| Crystal | Method | Work of separation without relaxation [J/m^2] | Sheet-to-surface distance [Å] | Contact work function [eV] | Vacuum level shift on adding the 2D layer [eV] |
|---|---|---|---|---|---|
| monolayer ZrSe2 on Co(10-10) | r2SCAN+rVV10 | 1.393 | 1.881 | 4.795 | 0.164 |
| ZrSiTe contact to monolayer InSe | r2SCAN+rVV10 | 0.236 | 3.558 | 4.917 | 0.006 |